antiferrodistortive SrTiO3, oxygen–titanium divacancy (v_{O}–v_{Ti}), charge -1, spin 1/2, on the O site with 4 Sr and 2 Ti at a mean 2.49 Å, about C1 symmetry, nucleus: Sr with 11 O at 2.49 to 2.92 Å, 2.49 Å from the atom with the most spin by DD-PBE0 on HSE06 geometries (remark: this charge is never the stable one; some of the distortion may be the host's own; the isotropic part lacks core polarization) => ⁸⁷Sr Fermi contact constant a 3.12 MHz, axial part (A∥ − A_iso)/2 of the ⁸⁷Sr hyperfine interaction -0.27 MHz